First-principles data

With MS2, we obtain for Cd2SnGeAs4 in #5 (remark: doubtful: it includes the strain energy of another functional's geometry) an energy relative to the composition-weighted average of CdSnAs2 and CdGeAs2 in their I-42d forms of 3.019 meV atom⁻¹.